Task: estimate the AM05 result for VNiSi (P-62m, hexagonal) (remark: not the ground state; doubtful).
Answer: atomic volume 11.8 Å^3/atom

Task: estimate the SCAN+rVV10 result for In3B3N4As2 (Amm2).
Answer: enthalpy of formation -0.02 eV/atom

Q: What does r²SCAN give for Zn2HgS3 (P1)?
A: The enthalpy of formation is -0.58 eV/atom.

Q: What does PBEsol give for HfTa2AlC4 (P1, triclinic) (P1-ordered, unlike-pair fraction 50%)?
A: The enthalpy of formation is -0.49 eV/atom.

Q: What does r²SCAN give for Mn3Sn2Se2 (R-3m) (spins alternating (0001) planes)?
A: The total magnetic moment per atom is 0.00 μ_B/atom.

Q: What does OFR2 give for gamma-Cu9In4?
A: The calculated energy gap is 0.00 eV.

Q: What does PET-OMat-S (machine-learned potential) give for Mg2BeCd2HgS6 (Pm, monoclinic)?
A: The enthalpy of formation is -0.84 eV/atom.

Q: What does r2SCAN+rVV10 give for PbAs4Se7 (P-3m1, trigonal)?
A: The calculated energy gap is 0.50 eV.